{"formula": "Sr3YIrO6", "sg": "R-3c, rhombohedral", "xc": "r2SCAN", "shortest Ir–O bond length [Å]": 2.10, "shortest Y–O bond length [Å]": 2.27, "shortest Sr–O bond length [Å]": 2.52}
{"formula": "La2Si4CN6", "sg": "Pnma, orthorhombic", "xc": "r2SCAN", "shortest Si–N bond length [Å]": 1.70, "shortest Si–C bond length [Å]": 1.91, "shortest La–N bond length [Å]": 2.40}
{"formula": "MgInAlSe4", "sg": "I-4, tetragonal", "xc": "r²SCAN+rVV10", "shortest Al–Se bond length [Å]": 2.39, "shortest Mg–Se bond length [Å]": 2.57, "shortest In–Se bond length [Å]": 2.59}
{"formula": "Ba3SrIrO6", "sg": "R-3c, rhombohedral", "xc": "r2SCAN", "shortest Ir–O bond length [Å]": 2.07, "shortest Sr–O bond length [Å]": 2.47, "shortest Ba–O bond length [Å]": 2.74}
{"formula": "PdAsS", "sg": "P213", "xc": "r2SCAN", "shortest As–S bond length [Å]": 2.26, "shortest Pd–As bond length [Å]": 2.51}
{"formula": "GaZr3N2", "sg": "P63/mmc, hexagonal", "xc": "r2SCAN", "shortest Zr–N bond length [Å]": 2.28, "shortest Ga–Zr bond length [Å]": 2.91}
{"formula": "Ba2GeSe2S2", "sg": "P21/m, monoclinic", "xc": "r²SCAN+rVV10", "shortest Ge–S bond length [Å]": 2.21, "shortest Ge–Se bond length [Å]": 2.35, "shortest Ba–S bond length [Å]": 3.19}
{"formula": "Ba2AgScO4", "sg": "P4/mmm, tetragonal", "xc": "r2SCAN", "shortest Ag–O bond length [Å]": 2.01, "shortest Sc–O bond length [Å]": 2.06, "shortest Ba–O bond length [Å]": 2.77}
{"formula": "Pb2CdO2Cl2", "sg": "C2/m", "xc": "r²SCAN+rVV10", "shortest Cd–O bond length [Å]": 2.15, "shortest Pb–O bond length [Å]": 2.30, "shortest Cd–Cl bond length [Å]": 2.73}
{"formula": "rhombohedral cesium germanium trichloride", "sg": "R3m, rhombohedral", "xc": "r²SCAN+rVV10", "shortest Ge–Cl bond length [Å]": 2.38, "shortest Cs–Cl bond length [Å]": 3.78}
{"formula": "Sr2Fe3O3Se2", "sg": "Pbam", "xc": "r2SCAN", "shortest Fe–O bond length [Å]": 1.98, "shortest Sr–O bond length [Å]": 2.61, "shortest Fe–Se bond length [Å]": 2.71}
{"formula": "K2ZnTe2", "sg": "Ibam, orthorhombic", "xc": "r²SCAN+rVV10", "shortest Zn–Te bond length [Å]": 2.69, "shortest K–Zn bond length [Å]": 3.47}
{"formula": "Bi14Mo5O36", "sg": "C2", "xc": "r2SCAN", "shortest Mo–O bond length [Å]": 1.75, "shortest Bi–O bond length [Å]": 2.08}
{"formula": "Na5OsO6", "sg": "C2/m, monoclinic", "xc": "r2SCAN", "shortest Os–O bond length [Å]": 1.85, "shortest Na–O bond length [Å]": 2.27}
{"formula": "SrCa2Ti2O7", "sg": "I4/mmm", "xc": "r2SCAN", "shortest Ti–O bond length [Å]": 1.91, "shortest Ca–O bond length [Å]": 2.24, "shortest Sr–O bond length [Å]": 2.74}
{"formula": "IrGeP", "sg": "Pmn21, orthorhombic", "xc": "r2SCAN", "shortest Ir–P bond length [Å]": 2.35, "shortest Ge–P bond length [Å]": 2.38}